Calculated properties

crystal & case & theory & remark & result \\
\hline
reaction Co(Me-amd)* → Co(CH3NC(CH3)NCH2)* + H* on Co/Si-terminated CoSi(100) & Me-amd: N,N'-dimethylacetamidinate & r2SCAN+rVV10//rev-vdW-DF2 & this method puts whole depositions too far uphill; the energy of spin polarization is rev-vdW-DF2's; the slab's lower magnetic state isn't used & Δ_rE for separately adsorbed species 0.46 eV \\
the reaction HCOOH* → COOH* + H* on Mo(110) precovered with 1.7 PhEt per nm² & 1.75 nm² cell, PhEt: ethylbenzene & r2SCAN+rVV10//rev-vdW-DF2 & not checked against measurements; the search may have missed a lower arrangement of the layer & Δ_rE for separately adsorbed species -0.59 eV \\
reaction Ti(CH3)(NH2)Cl3* + H* → Ti(NH2)Cl3* + CH4* on the N/Ti-terminated TiN(100) surface & - & RPBE//rev-vdW-DF2 & this method puts whole depositions too far uphill & Δ_rE for separately adsorbed species -1.55 eV \\
amorphous HfO2 with 6.7 OH per nm² & reaction O-H* + Hf(NMe2)4 → O-Hf(NMe2)3* + HNMe2 (Hf(NMe2)4 = tetrakis(dimethylamido)hafnium) at a full inhibitor layer of hexamethyldisilazane (bound by SiMe3(NHSiMe3) + H* → SiC3H9* + SiC3H11N; 2.5 per nm²), less one molecule per cell,, 1.19 nm² cell & HSE06-D3(BJ)//r2SCAN+rVV10 & not checked against measurements; one patch of a glass that a learned potential made; the separated products may be too high & reaction energy from the separated reactants to the separated products -1.64 eV \\
dehydrated a-SiO2 (1.4 free OH nm⁻², strained and exposed Si) & reaction MoOCl4 → MoOCl4* (with its Mo=O added across a bond of the surface's Si, which opens), 1.45 nm² cell & HSE06-D3(BJ)//r2SCAN+rVV10 & not checked against measurements; one patch of a glass that a learned potential made; the slab has a lower form & final-state energy with products adsorbed, relative to reactants at infinite separation -1.42 eV \\
Ir(111) clean surface & reaction SiH3* → SiH2* + H* (further dissociation; following SiH4 → SiH3* + H*; the grafted Si is bonded to three Ir of the surface), 1.02 nm² cell & r2SCAN+rVV10 & not checked against measurements; a ligand had already left the adsorbed group, unlike in the equation; the starting fragment isn't quite the equation's & reaction energy, E(products) − E(reactants) -0.75 eV; reaction energy to the product at the most stable site found -0.82 eV \\
the reaction cyclo[C(CH(CH3)2)CHCHC(CH3)(O)CHCH]* → cyclo[C(C(CH3)2)CHCHC(CH3)(O)CHCH]* + H* on Ru(10-11) & - & RPBE//rev-vdW-DF2 & not checked against measurements & Δ_rE for separately adsorbed species -0.10 eV \\
amorphous Al2O3 with 7.2 OH/nm² & reaction O-H* + MoOCl4 → O-MoOCl3* + HCl at a full inhibitor layer of acetylacetone (enol) (bound by Hacac + OH* → C5H7O2* + H2O; 3.6 per nm²), 1.11 nm² cell & r2SCAN+rVV10 & not checked against measurements; a product has no bond to the surface, and might desorb; one patch of a glass that a learned potential made; the slab has a lower form & final-state energy with products adsorbed, relative to reactants at infinite separation 1.00 eV; reaction energy from the separated reactants to the separated products 0.09 eV \\
hydrogenated amorphous silicon carbonitride (SiCN:H) with 21% H (modelled as Si46N32C26H28) & reaction Si-C + HF → Si-F + H-C of one molecule with one Si-C bond, at one 1.91 Å bond picked as typical, with the attacked Si bonded to 2 N and 2 C, and the leaving C to 4 Si at angles of 98°, 118° and 137° to the bond & r2SCAN on r2SCAN+rVV10 geometries & the same calculation in r2SCAN+rVV10 missed its lab check on reaction energies; the glass is a bond-switching model; other bonds change too; this glass's gap and easiest reactions may be those of defects & energy of the product minus that of the free molecule plus the empty glass -0.29 eV \\
surface reaction SiH4(ads) + Cl(ads) → SiH3(ads) + HCl(ads) on Si-terminated hexagonal MoSi2(10-11) & - & RPBE//rev-vdW-DF2 & not checked against measurements & Δ_rE for separately adsorbed species 0.47 eV \\
7 at.% F-doped silica glass (SiOF) modeled as Si36F8O68 & reaction Si-F + NH3 → Si-NH2 + HF of one molecule with one Si-F bond, at one 1.58 Å bond picked as typical, with the attacked Si bonded to F at 1.58, O at 1.60, O at 1.62 and O at 1.62 Å, and the leaving F to 1 Si & r2SCAN on r2SCAN+rVV10 geometries & the same calculation in r2SCAN+rVV10 missed its lab check on reaction energies; the glass is a bond-switching model & reaction energy ΔE (from the isolated molecule and bare glass, byproduct released as gas, negative if favorable) 0.89 eV \\
Si(100) (2×1) reconstructed surface with every dimer atom capped by one H & reaction Si-H* + SiH4 → Si-SiH3* + H2, 1.18 nm² cell & rev-vdW-DF2//r2SCAN+rVV10 & not checked against measurements & final-state energy with products adsorbed, relative to reactants at infinite separation -0.24 eV; reaction energy from the separated reactants to the separated products -0.21 eV; reaction energy for desorption of the gaseous product 0.03 eV \\